Calculated properties

At the transition-state theory on r2SCAN+rVV10 level, the etch step (*Si)2(*SiH)Si(NH2) + H2O(g) → (*Si)2(*SiH)Si(OH) + NH3(g) (H2O replacing NH2) on silicon (100)-(2×1) surface whose dimers each carry one NH2 and one H, with NH2 always on the same side of the row (1.18 nm² slab model) (remark: this method missed its lab check on barriers) shows a log10 of the rate of crossing the barrier in s⁻¹ (from the gas at 1 Torr, per free site, 25 °C) of -5.4, a log10 of the rate of crossing the barrier in s⁻¹ (from the gas at 1 Torr, per free site, 250 °C) of -2.5, a log10 of the rate of crossing the barrier in s⁻¹ (from the gas at 1 Torr, per free site, 600 °C) of -1.0, a log10 of the rate constant of crossing the barrier in s⁻¹ (from the adsorbed state, 25 °C) of -3.6, a log10 of the rate constant of crossing the barrier in s⁻¹ (from the adsorbed state, 250 °C) of 2.7 and a log10 of the rate constant of crossing the barrier in s⁻¹ (from the adsorbed state, 600 °C) of 6.0. According to transition-state theory on HSE06-D3(BJ)//r2SCAN+rVV10 with a CCSD(T) cluster correction, the etch step (*O)2SiF2 + CF4(g) → (*O)SiF3 + *OCF3 (CF4 breaking the Si-O back bond) on low-quartz SiO2 (0001) surface capped with F at 9.7 atoms per nm² (1.44 nm² slab model) (remark: r2SCAN+rVV10 missed its lab check on barriers) has a log10 of the rate of crossing the barrier in s⁻¹ (from the gas at 1 Torr, per free site, 25 °C) of -69.5, a log10 of the rate of crossing the barrier in s⁻¹ (from the gas at 1 Torr, per free site, 250 °C) of -39.2, a log10 of the rate of crossing the barrier in s⁻¹ (from the gas at 1 Torr, per free site, 600 °C) of -22.9 and a log10 of the rate constant of crossing the barrier in s⁻¹ (from the adsorbed state, 25 °C) of -61.1. According to transition-state theory on r2SCAN+rVV10, the etch step (*Ge)(*Si)SiCl2 + HCl(g) → (*Si)SiCl3 + *GeH (HCl breaking the Si-Ge back bond; once the site has reacted with 1 Cl2) on Si0.5Ge0.5(100) (2×1) reconstruction with one Cl on each atom of the dimers (A = 1.22 nm² per surface cell) (remark: this method missed its lab check on barriers; a lower path may exist; includes the strain of a crowded layer; one random arrangement of the alloy) has a log10 of the rate of crossing the barrier in s⁻¹ (from the gas at 1 Torr, per free site, 25 °C) of -22.4, a log10 of the rate of crossing the barrier in s⁻¹ (from the gas at 1 Torr, per free site, 250 °C) of -11.8, a log10 of the rate of crossing the barrier in s⁻¹ (from the gas at 1 Torr, per free site, 600 °C) of -6.1, a log10 of the rate constant of crossing the barrier in s⁻¹ (from the adsorbed state, 25 °C) of -16.1 and a log10 of the rate constant of crossing the barrier in s⁻¹ (from the adsorbed state, 250 °C) of -4.5. According to transition-state theory on RPBE//r2SCAN+rVV10, the etch step CF3I(g) → CF3 (on 1 O) + I (on 2 Hf) (CF3I breaking its C-I bond) on bare monoclinic HfO2(001) (1.06 nm² cell) (remark: not checked against measurements; the surface is metastable, as it has a lower form) has a log10 of the rate of crossing the barrier in s⁻¹ (from the gas at 1 Torr, per free site, 25 °C) of -35.0, a log10 of the rate of crossing the barrier in s⁻¹ (from the gas at 1 Torr, per free site, 250 °C) of -19.6 and a log10 of the rate of crossing the barrier in s⁻¹ (from the gas at 1 Torr, per free site, 600 °C) of -11.2. According to transition-state theory on r2SCAN+rVV10, the reaction C2H4(g) → C2H4* (addition to dangling bonds; one C atom bonds to each site) at the two atoms of one dimer (bare Ge and bare Ge) on clean Ge(001)-(2×1) (lateral cell area of 2.56 nm²) (remark: this method missed its lab check on barriers) has a log10 of the rate of crossing the barrier in s⁻¹ (from the gas at 1 Torr, per free site, 300 °C) of 4.9, a log10 of the rate of crossing the barrier in s⁻¹ (from the gas at 1 Torr, per free site, 400 °C) of 4.4, a log10 of the rate of crossing the barrier in s⁻¹ (from the gas at 1 Torr, per free site, 500 °C) of 4.1, a log10 of the rate constant of crossing the barrier in s⁻¹ (from the adsorbed state, 300 °C) of 9.6, a log10 of the rate constant of crossing the barrier in s⁻¹ (from the adsorbed state, 400 °C) of 10.0 and a log10 of the rate constant of crossing the barrier in s⁻¹ (from the adsorbed state, 500 °C) of 10.3. At the transition-state theory on HSE06-D3(BJ)//r2SCAN+rVV10 with a ωB97M-V cluster correction level, the etch step (*N)2(*NH)SiCl + HF(g) → (*N)2(*NH)SiF + HCl(g) (HF replacing Cl) on β-Si3N4(0001) with 6.0 NH2 and 6.0 NH per nm² (1.50 nm² cell) (remark: r2SCAN+rVV10 missed its lab check on barriers) shows a log10 of the rate of crossing the barrier in s⁻¹ (from the gas at 1 Torr, per free site, 25 °C) of -15.9, a log10 of the rate of crossing the barrier in s⁻¹ (from the gas at 1 Torr, per free site, 250 °C) of -7.6, a log10 of the rate of crossing the barrier in s⁻¹ (from the gas at 1 Torr, per free site, 600 °C) of -3.2, a log10 of the rate constant of crossing the barrier in s⁻¹ (from the adsorbed state, 25 °C) of -13.2, a log10 of the rate constant of crossing the barrier in s⁻¹ (from the adsorbed state, 250 °C) of -2.0 and a log10 of the rate constant of crossing the barrier in s⁻¹ (from the adsorbed state, 600 °C) of 3.9.